Simulation summary

| formula | space group | case | functional | result |
|---|---|---|---|---|
| SnIBr | Pnma | - | r2SCAN+rVV10 | density 5.38 g/cm³; energy above competing phases 22 meV/atom; cohesive energy 2.80 eV/atom |
| Co2As | Amm2 | - | r2SCAN meta-GGA | net moment 0.00 μB/atom |
| MoAlO4 | P-1 | - | r2SCAN+U | shear modulus 111 GPa; Young's modulus 287 GPa |
| Ba2MnIF5 | C2/m | - | r2SCAN meta-GGA | volume 20.9 Å³/atom |
| BaBF5 | Pmn21 | - | DFT (PBE) | energy of formation -3.37 eV/atom |
| MoBeO4 | C2221 | - | r2SCAN meta-GGA | density 2.42 g/cm³; energy above competing phases 13 meV/atom; cohesive energy 5.82 eV/atom |
| SrFeO(BO3) | P-6 | - | r2SCAN+U | volume 12.1 Å³/atom |
| MnP2O5F2 | C2 | - | HSE06 hybrid DFT | band gap by HSE06 6.10 eV |
| MoUB4 | Pbam | - | r2SCAN meta-GGA | volume 10.6 Å³/atom |
| RuCr2Ge | F-43m | - | r2SCAN meta-GGA | volume 13.5 Å³/atom |
| PaRhAs | P63/mmc | no spin | r2SCAN meta-GGA | energy of formation -1.03 eV/atom |
| MgNiSn | F-43m | - | r2SCAN meta-GGA | shear modulus 42 GPa; Young's modulus 109 GPa |